{"compound": "Cu", "space_group": "Fm-3m", "system": "+1.6% uniaxial strain along [110]", "method": "DFT-PBEsol", "density of states within about 0.2 eV of the Fermi level [states/eV per atom]": 0.298, "mean Fermi velocity [10⁵ m/s]": 10.86, "energy relative to the unstrained cell [meV/atom]": 1.354, "uniaxial stress, positive in tension [GPa]": 2.051}
{"compound": "InAl3P2As2", "space_group": "Pm", "system": "+2.4% biaxial strain in the (001) plane", "method": "DFT-PBE", "longest distance from Al to its first shell of neighbours [Å]": 2.508, "strain normal to the (001) plane [%]": -1.190}